Calculated properties

1. cubic Cu (copper) [Fm-3m], atomic chlorine adsorbed on the (111) surface, non-reconstructed (332) vicinal, 11.7 Å terraces separated by close-packed type-B steps with triangular microfacets, Cl at the step in 2-fold coordination with edge Cu, Cl–Cl spacing 7.6 Å along the step: DFT-PBEsol (remark: not checked against measurements) relative energy ΔE with respect to the most favorable terrace site -0.28 eV
2. hexagonal Ru (elemental ruthenium) [P6<sub>3</sub>/mmc], atomic fluorine adsorbed on the (0001) surface, unreconstructed vicinal (01-19) surface with alternating A and B steps, mean terrace width 10.5 Å, F at the close-packed B step (triangular microfacet), bound to 2 step-edge Ru, one F per 8.1 Å of step length: r²SCAN+rVV10 on rescaled PBEsol geometries (remark: not checked against measurements) relative energy ΔE with respect to the most favorable terrace site -0.43 eV
3. cubic Ag (metallic silver) [Fm-3m], atomic sulfur adsorbed on the (111) surface, vicinal (332) face without reconstruction, 13.2 Å terraces separated by close-packed B ledges (triangular microfacets), one S per 8.6 Å of ledge, occupying an hcp hollow at the centre of the terrace and bonding to 3 terrace Ag: r²SCAN+rVV10 on rescaled PBEsol geometries (remark: not checked against measurements) relative energy ΔE with respect to the most favorable terrace site 0.05 eV
4. cubic Pt (platinum) [Fm-3m], atomic sulfur adsorbed on the (111) surface, hcp-bound S at the A step (2 Pt_edge, 1 Pt_terrace), unreconstructed (557) vicinal with 13.6 Å wide terraces, step coverage 1 S per 8.3 Å: DFT-PBEsol (remark: not checked against measurements) relative energy ΔE with respect to the most favorable terrace site -0.15 eV